First-principles data

crystal	symmetry	case	theory	result
tetragonal Co3Cu	P4/mmm, No. 123	(1 1 0) slab, t_film = 7.0 Å	MEAM (force field)	surface energy 1.95 J m-2
Y2Ir4GaGe3	P-4m2	neutral Ga-on-Y antisite, 30-atom cell	r²SCAN	mean density of states in a window of roughly ±0.4 eV centred on E_F 0.410 states/eV per atom